Simulation summary

1. MnBa3Sb2O6 in P-3m1, at 9 GPa: hybrid DFT (HSE06) magnetic moment per atom 0.36 μB per atom
2. Pt3Mo in Pm-3m, (001) biaxial strain, ε = -1.5%: DFT (LDA) magnetic moment per atom 0.00 μB per atom